Simulation summary

r2SCAN+rVV10 gives a cubic LuMg(110)/monoclinic MoO2(10-1) stack an interfacial work of separation of 3.34 J/m2, a shortest interatomic distance across the interface of 1.96 angstrom and a contact potential V_c of -0.909 eV.
r2SCAN+rVV10 gives a face-centered cubic Rh(111)/hexagonal close-packed Os(0001) stack an interfacial work of separation of 6.25 J/m2, a shortest interatomic distance across the interface of 2.66 angstrom and a contact potential V_c of -0.284 eV.
r2SCAN+rVV10 gives W(110) on Y2O3(110) (bixbyite structure) (remark: this method failed a lab check: a work of adhesion's change between two substrates) an interfacial work of separation of 1.56 J/m2, a metal–substrate work of adhesion W_a (not exceeding 2σ_metal) of 1.56 J/m2 and a contact angle of 127 deg.
r2SCAN+rVV10 gives a delafossite PtCoO2(01-12)/cubic ZnS(110) stack, lattice match 3 (remark: this method failed a lab check: work of separation) an interfacial work of separation of 0.721 J/m2.
r2SCAN+rVV10 predicts that a cubic Co2MnSi(211)/orthorhombic Ru5Si3(100) stack has an interfacial work of separation of 4.98 J/m2, a shortest interatomic distance across the interface of 2.25 angstrom and a contact potential V_c of -0.289 eV.
r2SCAN+rVV10 gives a TiO2(110) [P42/mnm]/tetragonal GeO2(100) stack, lattice match 3 an interfacial work of separation of 0.311 J/m2, a shortest interatomic distance across the interface of 2.12 angstrom and an interface dipole (ID) of -0.815 eV.
r2SCAN+rVV10 gives an antifluorite K2Te(110)/cubic Cu3NbSe4(110) stack, lattice match 2 an interfacial work of separation of 0.559 J/m2, a shortest interatomic distance across the interface of 2.46 angstrom and an interface dipole (ID) of -0.748 eV.
r2SCAN+rVV10 gives a B2 LiTl(110)/cubic LaPd3(110) stack an interfacial work of separation of 2.25 J/m2, a shortest interatomic distance across the interface of 2.56 angstrom and a contact potential V_c of -0.576 eV.